Simulation summary

| formula | symmetry | case | method | result |
|---|---|---|---|---|
| Mg₃Ag₄ | I4/mmm | - | r2SCAN meta-GGA | heat of formation -0.18 eV/atom |
| NbVInC | P-3m1 | (10-10) surface | r2SCAN meta-GGA | workfunction 4.10 eV |